Simulation summary

ordered Sr0.5Ca0.5 (Pmma) was studied in r²SCAN, where its v_t (polycrystal) equals 1.827 km/s and its Debye temperature derived from elastic moduli equals 164.8 K.